First-principles data

| Crystal | Functional | Remark | Thermochemical threshold at 0 K [eV] |
|---|---|---|---|
| the gas-phase dissociative electron attachment e⁻ + Rh(MeCp)2 → Rh(MeCp) + MeCp⁻ | r²SCAN-D4//ωB97X-D3(BJ) | not checked against measurements | 2.35 |